First-principles data

Task: estimate the B3LYP-D4/C-PCM result for the third transition state in the aqueous cleavage of the Si-O bond of SiF3-OSiH3 (a cluster model of SiO2) by water (helped by H2SO4) (3 further explicit waters, etchant at 1 mol/L, its parts already together, associative path; at this point: H transfer).
Answer: Si-O distance (bond to the leaving group) 1.824 Å and magnitude of the imaginary frequency 410 cm-1

Task: estimate the r2SCAN + Landauer transport result for the asymmetric 61.9° (1 -5 5)/(-7 -1 1) Σ17 CSL boundary in CoSi2 (CaF2 structure) decorated with O interstitials (site ranked 70 of 77 from the most stable by a learned potential, 0.99 solute atoms per nm²) (remark: this method missed its lab check on pure metals' clean boundaries; may depend on the cell's size; may not be converged).
Answer: specific resistance added to the clean boundary's 0.15 fΩ m², specific resistance 3.11 fΩ m², mean electron reflection probability (incident from the (1 -5 5) grain) 71.4 %, mean electron reflection probability (incident from the (-7 -1 1) grain) 71.1 % and Landauer conductance per area 0.2288 ×10¹⁵ S/m²

Q: What does transition-state theory on ωB97M-V//r2SCAN+rVV10 give for the reaction HfI4 → HfI3* + I* on amorphous Ta2O5 with 4.7 OH/nm² (1.27 nm² cell, gas at 10 Pa) (remark: r2SCAN+rVV10 missed its lab check on sticking probabilities; a lower path may exist; includes a surface proton's move; one patch of a glass that a learned potential made; the saddle covers only part of the step; the slab has a lower form; with estimated vibrations)?
A: The log10 of the rate constant of the reaction from the adsorbed state in s⁻¹ (250 °C) is 4.4.

Q: What does RPBE//rev-vdW-DF2 give for the reaction CH3C(CH2)NC(CH3)NCCH3* → CH3CNC(CH3)NC(CH2)CH2* + H* on Ni-terminated δ-Ni2Si(100) (axes b < a < c)?
A: The activation barrier from the adsorbed reactant is 0.97 eV.

Task: estimate the DFT (PBEsol) result for the band of the Al-O stretch of OH bonded to Al (one mode per cell) on AlN(10-10), with one OH on each top Al and one H on each top N (0.9 nm² cell).
Answer: harmonic wavenumber 779 cm-1

Task: estimate the HISS result for a Ga dangling bond (backed by two As and one O) with Si in place of the Ga near the interface of Al2O3 on cation-terminated In0.5Ga0.5As(001) (0.4 Å into the In0.5Ga0.5As from interface 1, the upper cation-terminated (001) face of In0.5Ga0.5As against Al2O3) (remark: one site in one model; the defect moves or rebonds away from this site; the same calculation in HSE06 missed its lab check).
Answer: transition level above valence band of In0.5Ga0.5As (+2/+1) 0.15 eV and transition level above valence band of In0.5Ga0.5As (+1/0) 0.48 eV

Task: estimate the DFT-LDA result for layered hexagonal (held flat) Ga0.75Sc0.25N with compensating vacancies on 4.17% of the cation sites and compensating vacancies on 4.17% of the N sites (stress-free, one quasi-random Ga34Sc12N46 cell).
Answer: lattice constant a 3.380 Å and lattice constant c 4.494 Å

Q: What does rev-vdW-DF2 give for CH3CH(CH3)NC(CH3)NC(CH3)CH3* → CH3CH(CH3)NC(CH3)NC(CH2)CH3* + H* on Cu(111) (remark: not checked against measurements)?
A: The reaction energy (each species adsorbed separately) is -0.16 eV.